Computed values

- otherwise clean (10-10)-oriented InN surface, reaction H* + H* → H2(g) (recombinative desorption) at two top atoms that face each other across a trough (In-H and N-H), A = 1.61 nm² per surface cell: transition-state theory on rev-vdW-DF2//r2SCAN+rVV10 (remark: r2SCAN+rVV10 missed its lab check on barriers) log10(k/s⁻¹) at 400 °C 2.9, log10(k/s⁻¹) at 550 °C 4.7, log10(k/s⁻¹) at 700 °C 6.0
- hydroxylated anatase TiO2(001) surface (4.7 terminal OH/nm²), surface Ti atom (bonded to 5 O, and to O of the adsorbate; 1.6 Å below the adsorbate-free surface's top heavy atom; one of 2 alike) beside reacted MeSO3H (split into CH3O3S (on Ti) and H (on O)), surface coverage 0.78 nm⁻²: r2SCAN on r2SCAN+rVV10 geometries (remark: the real surface's full reconstruction is left out; other products may be lower) Bader charge on Ti in the ground state 2.35 e, net Bader charge of the core-ionized titanium atom, core-hole charge included 2.15 e, range of initial-state Ti 2p3/2 core-level shifts among like atoms (max − min) 0.19 eV
- bixbyite In2O3 (space group No. 206), vacancy-Zr pair (V_In–Zr_In), charge -1, spin 1/2, on the In site with 6 O at a mean 2.18 Å and the In site with 6 O at a mean 2.19 Å, about C1 symmetry, nucleus: In with 6 O at 2.10 to 2.27 Å, 2.22 Å from the atom with the most spin: PBEsol on HSE06 geometries (remark: this charge is never the stable one; the sign means little, as η is near 1) indium-115 quadrupole coupling constant eQV_zz/h 154 MHz
- clean Ge(001)-2×1 with −3.0% in-plane biaxial strain, neutral Ga atom on Ge's site, A = 1.20 nm² per surface cell: HSE06-D3(BJ)//r2SCAN+rVV10 (remark: r2SCAN+rVV10 missed its lab check) energy change on moving the atom from the ninth to the sixth layer -0.02 eV